First-principles data

| compound | space group | system | method | result |
|---|---|---|---|---|
| Ni37B36 | C2 | (001) surface, no spin | r2SCAN meta-GGA | surface energy per unit area 1.59 J/m^2 |
| BaGa12O19 | P63mc | - | r2SCAN meta-GGA | net spin moment 0.00 Bohr magnetons per atom |
| m-zirconia | - | Ag interstitial | the study of a defect (r2SCAN, against HSE06's band edges) | Ag_i formation energy (EF at midgap, elemental Ag reference) 3.94 eV |
| KScO2 | R-3m, No. 166 | - | r2SCAN with spin-orbit coupling, ΔSCF scaled to measurement | Bi³⁺ A-band absorption energy 3.35 eV |
| Cs11La13N2Se3S20 | P1 | - | r2SCAN meta-GGA | net spin moment 0.00 Bohr magnetons per atom |
| CaCd3Sb4O14 | R-3m, No. 166 | - | r2SCAN+rVV10 | incompressibility 179 GPa |
| ordered CoSe0.375S1.625 | Pm, No. 6 | - | the study of a magnetic slab (r2SCAN) | excess magnetic moment of the highest-moment element at the surface relative to the bulk -0.47 μ_B |
| Ba5Sn4O13 | I4/mmm, No. 139 | - | HSE06 hybrid DFT | theoretical VBM–CBM gap 2.91 eV |
| CsB2C4N | C2/c, No. 15 | - | r2SCAN+rVV10 | volume 14.6 A^3/atom |
| FeAl2O4 (iron aluminate) | Pm, No. 6 | - | r2SCAN+U | theoretical min. direct gap 2.48 eV |
| Ag3Al5S9 | P1, No. 1 | substitutional P on the S site | r2SCAN, against HSE06's band edges | acceptor ionization energy 0.51 eV; depth of the deepest CTL from the closest band edge 0.51 eV |
| Ba2YNbO6 | Fm-3m | - | HSE06 hybrid DFT | net spin moment 0.00 Bohr magnetons per atom |